First-principles data

Within SCAN, KCdSbCl6 in P312 (-3% biaxial strain in the (0001) plane) is found to have a computed energy gap of 3.72 eV.